DFT results

θ-TaN(0001), with a full layer of NH in the places of the next N, N atom (in C6H18HfN3; bonded to 2 C and Hf; accepting an H bond from N; one of 3 alike) of the adsorbed product of the step N-H* + Hf(NMe2)4 → N-Hf(NMe2)3* + HNMe2, coverage 1.12 per nm² by PBEsol ΔSCF on r2SCAN+rVV10 geometries (remark: its lab check passed, but had no case like this; an idealized termination; the program warned about the relaxation's electronic state; the slab is probably too thin, so it may be 0.4 eV off; the product may have lower forms) → N 1s core-level binding energy relative to EF (calibrated against one experimental peak) 397.73 eV, N 1s core-level shift with respect to the substrate line -0.50 eV
pristine β-Si3N4(0001), N atom (bonded to 2 C and Zr, and to Si of the surface; one of 3 alike) of intact adsorbed Zr(NMe2)4, surface concentration Γ = 0.67 nm⁻² by r2SCAN ΔSCF on r2SCAN+rVV10 geometries (remark: its lab check passed, but had no case like this; the surface is metastable, as it has a lower form; partly dissociated, with a bond stretched by over 18%) → EB(N 1s) (adsorbate-free surface E_vac = 0, calibrated to one experimental line) 404.64 eV, N 1s core-level shift with respect to the substrate line 2.00 eV, initial-state part of BE(N 1s) − BE(substrate N 1s) 1.81 eV, ΔBE_final(N 1s) vs. substrate peak 0.19 eV
AlN(10-10) surface with every topmost Al capped by one NH2 and every topmost N by one H, N atom (in CH6AlN2; bonded to 2 H and N; accepting an H bond from N) of the adsorbed product of the step N-AlMe2* + N2H4 → N-AlMe(NHNH2)* + CH4 (earlier: AlMe3 monomer binds at N-H and loses Me as CH4), surface concentration Γ = 1.08 nm⁻² by HSE06 ΔSCF on r2SCAN+rVV10 geometries (remark: its lab check passed, but had no case like this; the product may have lower forms) → EB(N 1s) (adsorbate-free surface E_vac = 0, calibrated to one experimental line) 404.14 eV, N 1s core-level shift with respect to the substrate line 3.20 eV